Compound	System	Functional	Remark	Mean static electronic polarizability [Å³]
gaseous CFCl2	name: dichlorofluoromethyl radical	ωB97M-V without VV10//ωB97X-D3(BJ)	not checked against measurements	6.49